- (010)-oriented W<sub>2</sub>ScCuO<sub>8</sub> surface [C2/c]: r2SCAN meta-GGA E<sub>surf</sub> 0.61 J/m^2